| Formula | Case | Theory | Remark | Trap energy ET − EV for the -1/-2 transition, with EV of 4H-SiC [eV] |
|---|---|---|---|---|
| interstitial C near the SiO₂/4H-SiC interfaces on both polar faces (model 3) | 3.6 Å into the 4H-SiC from interface 2, the C face, (000-1), of 4H-SiC against SiO2, bonded to 1 C + 3 Si at charge +2, bonded to 1 C + 3 Si at charge -2 | HISS | one site in one model; includes a wider rearrangement of the stack; not converged with the cell's size; its depth differs with its charge; the same calculation in HSE06 missed its lab check | 2.91 |